Simulation summary

Formula	Case	Functional	Remark	Solute binding energy at the most stable site relative to a substitutional site in bulk Cu, negative if bound [eV]
W segregated at the Σ5 (210)[001] symmetric tilt grain boundary in fcc Cu	A = 0.86 nm² per solute	RPBE	the same calculation in r2SCAN missed its lab check	-0.16